First-principles data

According to r2SCAN+rVV10//rev-vdW-DF2, the H-transfer step from adsorbed CH2CNHC to the Ru(0001) surface, CH2CNHC* → CH2CNC* + H* (remark: the same calculation in rev-vdW-DF2 missed its lab check) has a reaction barrier measured from the adsorbed reactant of 1.30 eV.
At the DD-PBE0 on HSE06 geometries level, an oxygen divacancy (V$_{O}$–V$_{O}$) in monoclinic ZrO$_2$ in P2$_1$/c, No. 14 (charge -1, spin 1/2, on the O site with 4 Zr at a mean 2.21 Å and the O site with 4 Zr at a mean 2.21 Å, about Ci symmetry, nucleus: Zr with 6 O at 2.05 to 2.26 Å, 3.46 Å from the atom with the most spin, mean of 2 alike) (remark: hardly checked against measurements for such a metal; much of the isotropic part may be the PAW potential's error; the isotropic part is numerically unsure by about 3 MHz; the orbital term is left out, and may be large; the isotropic part lacks core polarization) shows an isotropic ⁹¹Zr HFCC of -1.05 MHz.
At the transition-state theory on RPBE//r2SCAN+rVV10 level, the etch step (*Si)3Si• + CH3F(g) → (*Si)3SiF + CH3(g) (the dangling bond taking F from CH3F) on hydrogen-terminated silicon (111) with one Si-H bond per top-layer atom (1.15 nm² cell) (remark: r2SCAN+rVV10 missed its lab check on barriers; semilocal DFT tends to lower or remove radicals' barriers) shows a log₁₀ of the barrier-crossing rate (s⁻¹ per free site) from the gas phase at 25 °C and 1 Torr of -8.7, a log₁₀ of the barrier-crossing rate (s⁻¹ per free site) from the gas phase at 250 °C and 1 Torr of -3.0 and a log₁₀ of the barrier-crossing rate (s⁻¹ per free site) from the gas phase at 600 °C and 1 Torr of 0.2.
At the transition-state theory on ωB97M-V//r2SCAN+rVV10 level, the reaction O-H* + MgCp2 → O-Mg(C5H5)* + CpH (first ligand exchange) on low-cristobalite SiO$_2$(101) with 4.9 single silanol groups per square nanometre (1.63 nm² cell) (remark: r2SCAN+rVV10 missed its lab check on barriers; the products lie above the transition state) shows a base-10 logarithm of the rate constant (s⁻¹) at 100 °C, with the adsorbed state as the initial state of 7.5, a base-10 logarithm of the rate constant (s⁻¹) at 200 °C, with the adsorbed state as the initial state of 8.6, a base-10 logarithm of the rate constant (s⁻¹) at 300 °C, with the adsorbed state as the initial state of 9.3 and a base-10 logarithm of the rate constant (s⁻¹) at 400 °C, with the adsorbed state as the initial state of 9.8.
At the rev-vdW-DF2 level, dissociation of adsorbed CH$_3$CH$_2$C into CH$_3$CHC* and H* on Si-terminated C54 TiSi$_2$(111) (remark: this method missed its lab check) shows a reaction barrier measured from the adsorbed reactant of 0.60 eV.
According to scalar-relativistic r2SCAN, an isolated neutral Se–Se atom pair (lowest electronic state found, spin-unrestricted) has a S² expectation value at an internuclear distance of 2 Å of 2.01.
At the DD-PBE0 on HSE06 geometries level, P on O's site in InGaZnO4 in P2/m (Ga and Zn ordered in rows, charge 0, spin 1/2, on the O site with 2 Ga and 2 Zn at a mean 2.03 Å, about Cs symmetry, nucleus: Zn with 4 O at 1.92 to 2.04 Å and 1 P at 2.42 Å, 2.42 Å from the atom with the most spin) (remark: this charge is never the stable one; the isotropic part lacks core polarization) shows a ⁶⁷Zn isotropic hyperfine interaction A$_{iso}$ of 18.9 MHz and a ⁶⁷Zn anisotropic hyperfine constant b (A∥ = a + 2b) of 7.66 MHz.
At the PBEsol ΔSCF on r2SCAN+rVV10 geometries level, a Si atom (bonded to O and 3 C) of intact adsorbed SiMe3(OMe) on bare (110) face of NiAl (coverage 1.08 per nm²) (remark: not checked against measurements; the hole is probably overscreened in this small cell) shows a core-level Si 2p3/2 binding-energy shift (relative to Si bonded to O and 3 C in gaseous SiMe3(OMe), after adding the adsorbate-free surface's work function) of 0.19 eV.
According to transition-state theory on HSE06-D3(BJ)//r2SCAN+rVV10, the reaction O-H* + MoO2Br2 → O-MoO2Br* + HBr at a full inhibitor layer of acetylacetone (enol) (bound by Hacac + OH* → C5H7O2* + H2O; 3.6 per nm²), less one molecule per cell, on amorphous Al2O3 with 7.2 OH per nm² (1.11 nm² cell, gas at 10 Pa) (remark: not checked against measurements; an unconfirmed saddle; one patch of a glass that a learned potential made; the slab has a lower form; with estimated vibrations) has an Arrhenius activation energy of the reaction from the adsorbed state at 400 °C of 0.50 eV, a common logarithm of the forward reaction rate coefficient (per second, from the adsorbed state) at 400 °C of 9.4, a decadic logarithm of the reverse reaction rate constant, k in s⁻¹, at 400 °C of 11.9 and a log10 of the reaction probability per surface collision at 400 °C of -0.1.
According to r²SCAN, Hf on Si's site in beta-Si3N4 in P63/m (net spin 1 μB at charge -1 and 0 μB at charge -2) (remark: such values missed their lab check) has an E(q = -1, R$_{eq}$ of q = -2) − E(q = -1, R$_{eq}$ of q = -1) of 1.56 eV, a S$_{HR}$ in charge state -1, from the geometry of charge state -2 of 31, an effective harmonic phonon energy of the q = -1 potential energy curve in the -1/-2 configuration coordinate diagram of 46 meV, an E(q = -2, R$_{eq}$ of q = -1) − E(q = -2, R$_{eq}$ of q = -2) of 1.12 eV, a S$_{HR}$ in charge state -2, from the geometry of charge state -1 of 20 and an effective harmonic phonon energy of the q = -2 potential energy curve in the -1/-2 configuration coordinate diagram of 50 meV.
At the ωB97M-V//ωB97X-D3(BJ) level, the gas-phase dissociative electron attachment e⁻ + AlH2Et → AlH2 + C2H5⁻ (remark: not checked against measurements) shows a thermochemical threshold E$_{th}$(0 K) of 3.57 eV.
According to rev-vdW-DF2//r2SCAN+rVV10, the reaction O-H* + Hf(NMe2)4 → O-Hf(NMe2)3* + HNMe2 (Hf(NMe2)4 = tetrakis(dimethylamido)hafnium) at a full inhibitor layer of hexanethiol (bound by HexSH + OH* → C6H13S* + H2O; 4.2 per nm²) on a-HfO$_2$ (6.7 OH/nm²) (1.19 nm² cell) (remark: not checked against measurements; a higher saddle may lie on the way; one patch of a glass that a learned potential made; the top may be a constrained point on the way into the layer) has a ΔE‡ relative to the separated reactants of 2.55 eV and a transition-state destabilization by the inhibitor (positive if raised), inhibited minus uninhibited surface at their respective best sites of 4.22 eV.
At the r²SCAN level, an O atom (bonded to 2 In, 1 Ga and 2 Zn; 3.29 Å from the defect) at an O vacancy holding one H (charge -1; as H on metal; the missing O was bonded to 2 Ga and 1 Zn; nearest metals In at 1.8 Å, Zn at 2.1 Å, Ga at 2.7 Å, In at 3.0 Å and Ga at 3.1 Å) in amorphous In-Ga-Zn-O (In:Ga:Zn = 1:1:2) (remark: not checked against measurements; a learned potential made the glass; it may ionize in a larger cell; metals trap two of the electrons, and in HSE06 such forms are almost never as stable as charge +1; without the cell's charged background, about 0.2 eV higher per unit of positive charge; with the core hole its sign may differ) shows an O 1s XPS binding energy shift (initial-state approximation) referenced to the mean of all O sites in the defect-free film of -0.59 eV and a defect-induced initial-state shift in the O 1s binding energy of the same atom of -0.58 eV.
According to LDA on r2SCAN+rVV10 geometries, a substrate-free ultrathin film of anatase-type TiO$_2$ (parent space group I41/amd, (101) orientation, 4 cation layers) (2×1 cell, with 5 H2O taken up on each face per 39 Å² cell) (remark: the same calculation in r2SCAN+rVV10 missed its lab check) has a surface formation energy (mean of both faces, relative to the crystal and free H2O at 0 K) of -1.61 J m-2 and an adsorption energy per H$_2$O relative to the bare film (negative if favorable) of -1.154 eV.
According to ωB97M-V//ωB97X-D3(BJ), the gas-phase dissociation Hthd⁻ → (CH3)2CC(OH)CHC(O)C(CH3)3⁻ + CH3 (parent molecule: 2,2,6,6-tetramethyl-3,5-heptanedione (enol)) (remark: not checked against measurements; more diffuse functions might bind the anion more; the ion is at best metastable; a dipole-bound anion wouldn't show in this basis) has an energy of dissociation at 0 K of 1.29 eV.
At the harmonic transition-state theory on optB88-vdW//rev-vdW-DF2 level, AlH$_3$Cl* → AlH$_2$Cl* + H* on Ir(111) (remark: the same calculation in rev-vdW-DF2 missed its lab check on barriers; a bond is so stretched that an adsorbate may be little more than its pieces; no saddle was found on the path) shows a 200 °C forward rate constant, log10(k/s⁻¹) of 11.8, a 300 °C forward rate constant, log10(k/s⁻¹) of 12.1, a 400 °C forward rate constant, log10(k/s⁻¹) of 12.3 and a log10 of the reverse rate constant in s⁻¹ at 300 °C, per site at unit coverages of 11.9.
According to LAK ΔSCF on r2SCAN geometries, an In atom (with a share of the trapped electrons; neighbours O at 2.06, 2.10 and 2.16 Å; nearest metal In at 2.90 Å; 3.69 Å from the defect) at an O vacancy holding one H (charge -1; as H on metal; the missing O was bonded to 4 In; nearest metals In at 1.8 Å, In at 2.0 Å, In at 2.6 Å, In at 2.8 Å and In at 3.4 Å) in amorphous In-Ga-Zn oxide (In:Ga:Zn = 4:1:1) (remark: not checked against measurements; a learned potential made the glass; it may ionize in a larger cell; metals trap two of the electrons, and in HSE06 such forms are almost never as stable as charge +1; without the cell's charged background, about 0.2 eV higher per unit of positive charge) has a core-electron binding energy shift ΔCEBE of In 3d from the In mean in the defect-free film of -0.51 eV.
According to HSE, interstitial Ag (Ag$_{i}$) in zincite (ZnO) (remark: a lower state may be missing; this method missed its lab check) has a highest stable defect charge state of 1 e and a minimum stable charge q$_{min}$ of 0.00 e.
According to binary-encounter-Bethe (BEB) theory on Hartree-Fock orbitals with an ωB97M-V threshold, gaseous SiH2(py) (name: dihydrido(pyridine)silicon) (remark: not checked against measurements) has a Maxwell-averaged electron ionisation rate coefficient ⟨σv⟩ at T$_e$ = 2 eV of 1.7e-15 m³/s, a Maxwell-averaged electron ionisation rate coefficient ⟨σv⟩ at T$_e$ = 3 eV of 8.1e-15 m³/s, a Maxwell-averaged electron ionisation rate coefficient ⟨σv⟩ at T$_e$ = 5 eV of 3.5e-14 m³/s and a Maxwell-averaged electron ionisation rate coefficient ⟨σv⟩ at T$_e$ = 10 eV of 1.4e-13 m³/s.
At the LDA level, Mg-substituted wurtzite ZnO (33.3% cation-site substitution) ((0001) film at +2% biaxial strain, one quasi-random Zn32Mg16O48 cell) (remark: not checked against measurements) shows a static dielectric tensor component ε$_{11}$ = ε$_{22}$ at constant strain (3 ∥ c) of 7.83 and an ε$_∥$(0) for E ∥ c at fixed strain of 9.21.
At the HSE level, a Pt-for-Al substitution (Pt$_{Al}$) in ordered Ga$_{0.125}$Al$_{0.875}$N in Cm, No. 8 (an ordered alloy, on the 2a site with 4 N neighbours at a mean 1.90 Å) (remark: spin-orbit coupling matters here, and is left out; less sure for a partly filled d or f shell; the host's gap may be too narrow) shows a (2+/+) CTL above the VBM of 0.48 eV, a (2+/+) CTL below the CBM of 4.75 eV, a (+/0) CTL above the VBM of 1.46 eV, a (+/0) CTL below the CBM of 3.77 eV, a (0/−) CTL above the VBM of 2.76 eV and a (0/−) CTL below the CBM of 2.47 eV.
At the LAK on r2SCAN geometries level, an O atom (bonded to 2 In and 1 Ga; 2.94 Å from the defect) at an O vacancy (charge +2; the missing O was bonded to 3 In; nearest metals In at 2.3 Å, In at 2.5 Å, In at 3.0 Å, In at 3.2 Å and In at 3.3 Å) in amorphous In-Ga-Zn-O (In:Ga:Zn = 5:1:6) (remark: such values missed their lab check; a learned potential made the glass; includes a lasting rearrangement of the glass) shows an electric quadrupole coupling constant C_Q of the O-17 nucleus of 6.25 MHz.
At the optB88-vdW//rev-vdW-DF2 level, the elementary step RuH$_2$(PF$_3$)$_2$* + * → RuH(PF$_3$)$_2$* + H* on RuAl(100) with Al termination (remark: the same calculation in rev-vdW-DF2 missed its lab check) shows a reaction barrier measured from the adsorbed reactant of 1.36 eV.
According to r²SCAN, zinc-doped InAs (F-43m) with a dopant concentration of 6.6×10²⁰ atoms/cm³ (3.7% of the indium replaced) (periodic array of neutral dopants, at the undoped r2SCAN+rVV10 lattice, no spin-orbit coupling) (remark: the same calculation in HSE06 missed its lab check) has an increase in the optical gap ΔE$_g$,opt (undoped host, rigid bands, equal hole density) of 0.431 eV, a rigid-band m*$_{opt}$ of the dopant-free host at matched hole concentration of 0.478 m_0 and an unscreened plasma energy E$_p$ for an equal density of holes in the frozen band structure of the undoped crystal of 1.38 eV.